According to HSE06 on r2SCAN geometries, a Ga atom (bonded to 4 O; 2.54 Å from the defect) at interstitial H (charge -1; as H on metal; nearest metals Zn at 1.7 Å, In at 1.8 Å, Ga at 2.5 Å, Zn at 3.3 Å and Zn at 3.3 Å) in amorphous InGaZnO4 cooled from the melt at 270 K/ps (remark: such values missed their lab check; a learned potential made the glass; usually not the lowest form at this charge) has a quadrupole coupling C_Q of ⁷¹Ga of -17.3 MHz.

According to transition-state theory on rev-vdW-DF2//r2SCAN+rVV10, the reaction [S]* + Hf(NMe2)4 → NMe2* + [S]Hf(NMe2)3* (Hf(NMe2)4 = tetrakis(dimethylamido)hafnium) at a full inhibitor layer of benzenethiol (bound by PhSH → C6H5* + S* + ½ H2; 1.9 per nm²) on bare Ru(0001) (1.57 nm² cell, gas at 10 Pa) (remark: not checked against measurements; from a constrained structure, not a true saddle; the product can fall back, so it assumes a further step that takes 1 s; with estimated vibrations) has a log10 of the net rate per site in s⁻¹, ignoring competing reactions (150 °C) of -30.1, a log10 of the net rate per site in s⁻¹, ignoring competing reactions (250 °C) of -28.2 and a log10 of the net rate per site in s⁻¹, ignoring competing reactions (350 °C) of -26.8.

According to PBEsol + transition-state theory with r2SCAN vibrations, interstitial Al in Al4Ca (I4/mmm) (remark: the same calculation in r2SCAN missed its lab check on diffusion in compounds) has a log10 of the defect's own diffusion coefficient in cm²/s at 300 °C (in the basal plane) of -6.7.

According to DD-r2SCAN, a vacancy of O in α-quartz SiO2 (P3221) (net spin 0 μB at charge 0 and 1 μB at charge -1) (remark: the same atoms are lower as another defect; such values missed their lab check) has a relaxation energy (charge 0, from the geometry of charge -1) of 2.03 eV, a Huang Rhys factor (charge 0, from the geometry of charge -1) of 66, an effective phonon energy (charge 0, along the 0/-1 configuration coordinate) of 27 meV, an effective phonon energy (charge -1, along the 0/-1 configuration coordinate) of 29 meV and an emission width at 0 K (hole capture at charge -1) of 0.67 eV.

At the r2SCAN+rVV10 level, a free-standing (011) slab of monoclinic (P21/c) Hf0.5Zr0.5O2 with 8 cation layers (alternate-plane Hf/Zr ordering, 1×2 lateral supercell, bare surfaces) (remark: not checked against measurements) shows a spacing between cation layers 1 and 2 (counted from the surface, mean of both faces) of 1.269 Å, a spacing between cation layers 2 and 3 (counted from the surface, mean of both faces) of 2.273 Å, a spacing between cation layers 3 and 4 (counted from the surface, mean of both faces) of 1.484 Å and a spacing between cation layers 4 and 5 (counted from the surface, mean of both faces) of 2.180 Å.

According to PBE0-D3(BJ)//ωB97X-D3(BJ), gaseous SiOCl (name: chlorooxosilicon) (remark: not checked against measurements) has a vertical ionization energy of 10.35 eV, a vertical electron affinity of 2.48 eV, an adiabatic electron affinity of 3.02 eV and an anion vertical detachment energy of 3.51 eV.

At the HSE06 hybrid DFT level, BiPtSe (P213) (crystal structure from r2SCAN) shows a mean Fermi velocity of 5.60 ×10⁵ m/s.

According to r2SCAN + a Boltzmann size-effect model, SrCu2Si2 (I4/mmm) (single-crystalline, (001) top surface, in-plane current with I ⟂ [100], specularity parameter p = 0 at all surfaces) (remark: not checked against measurements; its bulk resistivity comes from a calculation that missed its lab check) has a thin-film resistivity at 295 K (5 nm thick) of 23.9 μΩ cm, a thin-film resistivity at 295 K (10 nm thick) of 18.2 μΩ cm and a thin-film resistivity at 295 K (20 nm thick) of 14.9 μΩ cm.

At the r2SCAN meta-GGA level, Si-substituted GaN (P63mc, Ga-site dopant fraction 6.25%, dopant concentration 2.7×10²¹ cm⁻³) (neutral dopants in a periodic supercell, undoped r2SCAN lattice parameters, without SOC) (remark: the same calculation in HSE06 missed its lab check) shows a calculated change in the band gap (undoped host with as many electrons in jellium) of -0.053 eV, a rise of the absorption edge (undoped host with as many electrons in jellium) of 2.169 eV, an optical effective mass (undoped host with as many electrons in jellium) of 0.637 m_e and a unscreened plasma energy (undoped host with as many electrons in jellium) of 2.44 eV.

At the RPBE on rescaled rev-vdW-DF2 geometries level, subsurface interstitial H under the stepped Mo(321) surface (1.8 H atoms/nm², most stable site 2.15 to 4.3 Å deep) (remark: the same calculation in rev-vdW-DF2 missed its lab check on pure metals) shows an absorption energy (H taken from gaseous ½ H2, negative if exothermic) of 0.66 eV and an energy relative to H on the surface of 1.32 eV.

According to r2SCAN+rVV10, wurtzite AlN doped with Ca on 6.25% of cation sites and charge-compensated by vacancies on 2.08% of the N sites (no applied stress, one SQS realization with cell contents Al45Ca3N47, uniformly poled (one domain)) (remark: this method missed its lab check) has a piezoelectric constant d33 of 9.9 pm/V, a piezoelectric constant d31 of -2.5 pm/V, a piezoelectric constant d15 of -3.2 pm/V and a piezoelectric constant d33,f of a clamped film (along c) of 8.33 pm/V.

According to r2SCAN on r2SCAN+rVV10 geometries, an I atom (bonded to Hf, and to Ti of the surface; one of 4 alike) of intact adsorbed HfI4 on clean TiN(100) slab (adsorption density 0.86 nm⁻²) has a Bader charge of I (ground state) of -0.59 e, a Bader charge of I (with the core hole, counting its charge) of -0.04 e and an adsorbate's gain of Bader electrons with the core hole (which overstates the charge transfer) of 0.69.

According to DFT-LDA, SrTiO3 perovskite ((111) layer biaxially strained by -3%, C2/m space group, pseudocubic axes a, b, c sorted from shortest to longest) (remark: the same calculation in r2SCAN+rVV10 missed its lab check; r2SCAN+rVV10 missed a lab check of how strain shifts anatase's soft mode; omits the quantum motion that keeps real SrTiO3 non-polar) has a soft-mode frequency along a of 121 cm-1, a soft-mode frequency along b of 121 cm-1, a soft-mode frequency along c of 121 cm-1, a soft-mode share of the ionic permittivity along a of 0.54, a soft-mode share of the ionic permittivity along b of 0.35 and a soft-mode share of the ionic permittivity along c of 0.35.

According to PBE0-D3(BJ)/SMD//B3LYP-D4, the aqueous cleavage of the Si-Si bond of Si(SiH3)(OH)2-SiH3 (a cluster model of silicon) by F⁻ with NH4⁺ (3 further explicit waters, etchant at 1 mol/L, its parts already together, associative path) (remark: this method missed its lab check) has a Gibbs energy barrier at 25 °C (largest rise from the reactants or any minimum reached first) of 46.9 kJ/mol and a log10 of the Eyring rate per bond in s⁻¹ (25 °C, 1 mol/L of preassociated etchant) of 4.6.

According to PBE0-D3(BJ)/SMD//B3LYP-D4 with 12 explicit outer waters, the aqueous equilibrium [Cr(OH)3(H2O)3] ⇌ [Cr(OH)4(H2O)2]⁻ + H⁺ (remark: the same calculation in ωB97M-V/SMD missed its lab check; the method's mean absolute error on like measurements is 2.2 log units) has a pKa at 25 °C of 7.9.

At the harmonic transition-state theory on RPBE//rev-vdW-DF2 level, the reaction SiHCl* → SiCl* + H* on Si-terminated tetragonal WSi2(112) (remark: the barrier may be too low, as DFT didn't follow the whole path) shows a log10 of the forward rate constant in s⁻¹ (200 °C) of 6.7, a log10 of the forward rate constant in s⁻¹ (300 °C) of 7.8, a log10 of the forward rate constant in s⁻¹ (400 °C) of 8.5 and a log10 of the backward rate constant in s⁻¹ (300 °C, per site at unit coverages) of 5.8.

According to optB88-vdW//r2SCAN+rVV10, the reaction Mo(NMe2)4 → Mo(NMe2)3* + NMe2* (opening one of the surface's Si-Si bonds; Mo(NMe2)4 = tetrakis(dimethylamido)molybdenum) on Si(100)-(2×1), with one H on each dimer atom (1.18 nm² cell) (remark: not checked against measurements) has a reaction energy (from the separated reactants to the adsorbed products) of -0.73 eV.

At the r2SCAN+rVV10 level, the band of the bend of NH bonded to three Al (the highest in wavenumber of 3 such; one mode per cell) at the reacting site after the step N-H* + HfCl4 → N-HfCl3* + HCl on (10-10) face of AlN whose topmost Al atoms each carry one NH2 and whose topmost N atoms each carry one H (slab model with a cell area of 0.9 nm²) (remark: noisy force constants; the product may have lower forms) shows a harmonic wavenumber of 1103 cm-1 and a harmonic wavenumber with D in place of H of 824 cm-1.

According to HSE06 hybrid DFT, substitutional La on the Hf site (La_Hf) in baddeleyite-type hafnium oxide (net magnetization 2 μB (q = +1), 1 μB (q = 0)) (remark: the same atoms are lower as another defect) has a mass-weighted displacement ΔQ between the charge states (+1/0) of 2.97 amu^½ Å and a largest displacement of an atom between the charge states (+1/0) of 0.35 Å.

At the HISS level, H interstitial in amorphous In-Ga-Zn-O (In:Ga:Zn = 4:1:1) (remark: a learned potential made the glass; not checked against measurements; some of its traps are shallow in r2SCAN, and may ionise in a larger cell) shows a standard deviation over sites of the energy as a hydroxyl beside two trapped electrons less that as a hydride (charge -1) of 0.53 eV.

According to r2SCAN+rVV10, a free-standing (110) film of 8 cation layers cut from polar orthorhombic (Pca21) ZrO2 (polar axis c, with 5 H2O taken up on each face per 37 Å² cell) (remark: not checked against measurements) has a polar displacement in the film's middle as a share of the bulk's (along the bulk's direction) of 94 %, a polar displacement of the cations relative to the anions in the film's middle (in-plane magnitude) of 0.270 Å and a polar displacement of the cations relative to the anions in the film's middle (out-of-plane magnitude) of 0.000 Å.

At the ωB97M-V//r2SCAN+rVV10 level, butanethiol adsorbed on Cl/NH-terminated β-Si3N4(0001) (6.0 Cl nm⁻², 6.0 NH nm⁻²) (1.50 nm² periodic slab model) (remark: not checked against measurements) shows a molecular adsorption energy (negative if bound) of -0.42 eV.

According to r2SCAN+rVV10, the etch step *RhBr + *Br → RhBr2(g) (the Rh is an adatom, and takes Br from the terrace) on (111) surface of rhodium carrying 1.0 Br per nm² on the terrace (in-plane supercell area: 0.99 nm2) (remark: r2SCAN+rVV10's magnetism here may be an artefact; the saddle may be that of another motion) has a Rh-Br distance at the transition state (a bond that the reaction forms) of 3.78 Å, a Rh-Br distance at the transition state (a bond that the reaction breaks, shorter of two) of 2.55 Å, a Rh-Br distance at the transition state (a bond that the reaction breaks, longer of two) of 2.57 Å and a lower bound on the transition state's imaginary frequency of 37 cm-1.

According to ωB97M-V/SMD//B3LYP-D4, the wet-etch reaction in which aqueous F⁻ breaks the Si-Si bond of silicon modeled as a Si(OH)3-SiH2OH cluster (1 M etchant, 3 more waters treated explicitly, associative channel) (remark: this method missed its lab check; a lower path may exist) has a Gibbs energy barrier at 25 °C (largest rise from the reactants or any minimum reached first) of 55.2 kJ/mol, a log10 of the Eyring rate per bond in s⁻¹ (25 °C, 1 mol/L of etchant) of 3.1 and a log10 of the second-order Eyring rate constant per bond in L mol⁻¹ s⁻¹ (25 °C, dilute limit) of 3.1.

At the rev-vdW-DF2 level, AlHF(ads) → AlH(ads) + F(ads) on RhAl(110) with mixed Al/Rh termination (remark: this method missed its lab check; a bond is so stretched that an adsorbate may be little more than its pieces) shows an activation barrier from the adsorbed reactant of 1.41 eV.

According to RPBE//rev-vdW-DF2, SiICH3(ads) → SiCH3(ads) + I(ads) on Si-terminated tetragonal MoSi2(112) (remark: not checked against measurements; the surface itself rearranges) has a reaction energy (each species adsorbed separately) of -0.43 eV.

According to a collision-limit estimate on CCSD(T)//PBE0-D3(BJ), the gas-phase reaction BiMe2(SH) → BiMe2 + SH (remark: not checked against measurements) has a log10 of an upper bound on the high-pressure rate constant in s⁻¹ (200 °C) of -9.6, a log10 of an upper bound on the high-pressure rate constant in s⁻¹ (300 °C) of -4.9 and a log10 of an upper bound on the high-pressure rate constant in s⁻¹ (400 °C) of -1.6.

According to rev-vdW-DF2//r2SCAN+rVV10, CH2F2 adsorbed on clean Ge(100)-(2×2), primitive cell, buckled dimers (adsorbed as the whole molecule, 0.78 per square nanometre) (remark: the same calculation in r2SCAN+rVV10 missed its lab check) has an adsorption energy (negative if bound) of -0.23 eV.

According to scalar-relativistic MP2, the Ni–Ru pair (neutral atoms, isolated) (CM-frame energies, classical scattering off the repulsive wall of the lowest electronic state found) (remark: not checked against measurements; less sure, as one determinant describes the pair poorly; far from CCSD(T), as second order isn't enough) has a momentum-transfer cross section (at 100 eV) of 3.72 Å², a momentum-transfer cross section (at 300 eV) of 2.42 Å², a momentum-transfer cross section (at 1000 eV) of 1.38 Å² and a momentum-transfer cross section (at 3000 eV) of 0.753 Å².

At the PBE0-D3(BJ) level, gaseous SeCl(SMe) shows a Se-Cl distance (centre to ligand) of 2.195 Å, a Se-S distance (centre to ligand) of 2.130 Å, an intrinsic atomic orbital charge on the central Se of 0.22 e and a Bader charge on the central Se of 0.41 e.

According to r2SCAN+rVV10 with HSE06 band edges, substitutional Mg on the W site (Mg_W) in tungstenite (tungsten disulfide) (P63/mmc) (remark: such peaks were too low in GaN) has an emission peak if radiative (hole capture at charge -2) of 0.91 eV.

At the harmonic transition-state theory on rev-vdW-DF2 level, the reaction Al(CH3)2Cl2* + TaCl4* → Ta(CH3)Cl4* + Al(CH3)Cl2* on the Al-terminated Al3Ta(110) surface (remark: this method missed its lab check on barriers; the saddle is only one stage's, and another may be higher; DFT didn't follow the whole path; further bonds break past the saddle) shows a log10 of the backward rate constant in s⁻¹ (300 °C, per site at unit coverages) of -4.4.